Calculated properties

crystal, symmetry, functional, remark, mixing enthalpy with respect to Pbam Cd2SnO4 and Pbam Zn2SnO4 [meV atom⁻¹]
CdO4SnZn, Pmc21, RPBE, doubtful: it includes the strain energy of another functional's geometry, 47.07